Computed values

B-precovered Rh(111) (23.8 B per nm²) with adsorbed RhF6, A = 1.01 nm² | RPBE//rev-vdW-DF2 (remark: the same calculation in rev-vdW-DF2 missed its lab check on clean surfaces; the surface itself rearranges; the layer rearranges into a lower form than its reference; an adsorbed state may be short-lived; the layer has a lower arrangement that the search missed) | adsorption energy E_ads (negative = bound) -6.53 eV
gaseous InMe3(NHMe2), name: (dimethylamine)trimethylindium | G0W0@ωB97X-D3(BJ)//ωB97X-D3(BJ) (remark: not checked against measurements) | binding energy of the occupied level numbered 14 from the HOMO, degenerate sets counted once 23.8 eV | binding energy of the occupied level numbered 15 from the HOMO, degenerate sets counted once 29.3 eV
intermediate of the gas-phase ligand exchange Co(tmeda)Cl2 + AlH(CH3)2 → CoH(tmeda)Cl + Al(CH3)2Cl, quartet, with both the old and the new bonds; tmeda: tetramethylethylenediamine | PBE0-D3(BJ)//ωB97X-D3(BJ) (remark: not checked against measurements) | ΔH(298 K) relative to separated reactants -120.9 kJ/mol
wurtzite Al0.67Sc0.33N(0001) capacitor with short-circuited Mo(110) electrodes, 8 cation planes thick, ordered alloy with zigzag chains of the rarer cation, bcc Mo strained to fit the film, single domain, with 1/3 F added for each outermost cation at its top interface, polarized away from the top interface | PBEsol on r2SCAN+rVV10 geometries (remark: not checked against measurements; an interface reacted; includes any change in the interface's reconstruction) | energy change from the stoichiometric interface (relative to F2 at 0 K, uncorrected) -3.36 eV per F added